Calculated properties

Task: estimate the BEEF-vdW result for TaZnIn2 (P4/mmm).
Answer: formation energy from the elements 0.31 eV/atom

Q: What does GGA-PBEsol give for tetragonal BaCo2Ge2 (I4/mmm)?
A: The formation energy from the elements is -0.43 eV/atom.